First-principles data

| Formula | Symmetry | Method | Remark | Result |
|---|---|---|---|---|
| monoclinic Mg₂ZnS₃ | Cc | DFT-r2SCAN | - | C11 106 GPa; C12 49.0 GPa; C13 41.0 GPa; C22 106 GPa; C23 42.2 GPa; C33 112 GPa |
| orthorhombic MnRh | Cmmm | DFT-r2SCAN | - | Im ε_inter at ħω = 3 eV 23; Im ε_inter at ħω = 5 eV 6.9 |
| Sr9In4 | I4/m | DFT-r2SCAN | metallic, and in good metals electrons carry most of the heat | B/G 2.89; longitudinal wave velocity 2.84 km/s; transverse speed of sound 1.38 km/s; average speed of sound 1.55 km/s; T_Debye 135 K; minimum lattice thermal conductivity κ_min 0.27 W m-1 K-1 |
| orthorhombic strontium tantalum oxynitride | C222₁ | r2SCAN shifted to the HSE06 gap | - | long-wavelength index of refraction 2.44; ε_inf 5.95; index of refraction n for 589 nm light 2.67; static electronic birefringence 0.331; Δn at 589 nm 0.597; direct optical absorption onset E_onset at 1 μm⁻¹ 2.27 eV |
| rhombohedral Th₂Fe₁₇ | R-3m | DFT-r2SCAN | - | σ_abs/V for a small spherical nanoparticle in water at λ = 400–700 nm 13 μm²/μm³; σ_abs/V for a small spherical nanoparticle in water at λ = 700–1350 nm 4.9 μm²/μm³ |
| rhombohedral K₃Tl₃VBr₈ | R-3m | r2SCAN+U+rVV10 | - | N_V (300 K) 5.1e+20 per cm³; spacing between the uppermost valence band and the next one of like spin 0.00 eV; magnitude of the VBM offset between spin channels 0.94 eV |
| YNi2B2C | I4/mmm | DFT-r2SCAN | - | mean interband ε″ (800–2500 nm) 19 |
| SnCl4·5H2O | C2/c | r2SCAN+rVV10 shifted to the HSE06 gap | - | long-wavelength index of refraction 1.64; ε_inf 2.70; index of refraction n for 589 nm light 1.67; static electronic birefringence 0.033; Δn at 589 nm 0.037; V_d 43 |